First-principles data

Compound & Symmetry & Theory & Result \\
\hline
Rb3AsCl7 & P4/mbm, #127 & r2SCAN+rVV10 & Bader partial charge averaged over Rb sites 0.88 e; Bader partial charge averaged over As sites 1.54 e; Bader partial charge averaged over Cl sites -0.60 e \\
YTiIr2Al & I-4m2, #119 & r2SCAN & Bader partial charge averaged over Y sites 1.81 e; Bader partial charge averaged over Ti sites 1.42 e; Bader partial charge averaged over Ir sites -2.56 e; Bader partial charge averaged over Al sites 1.89 e \\
PbZn2Br6 & C2/c, #15 & r2SCAN+rVV10 & Bader partial charge averaged over Pb sites 1.21 e; Bader partial charge averaged over Zn sites 1.03 e; Bader partial charge averaged over Br sites -0.54 e \\
PtCu5Zn6 & Cmmm, #65 & r2SCAN & Bader partial charge averaged over Pt sites -1.01 e; Bader partial charge averaged over Cu sites -0.11 e; Bader partial charge averaged over Zn sites 0.26 e \\